Benchmark for AmO (Fm-3m)

### Density
| source | value | notes |
|---|---|---|
| DFT (r2SCAN) | 13.43 g/cm³ | calculated |
| experiment | 13.397 g/cm³ | fcc |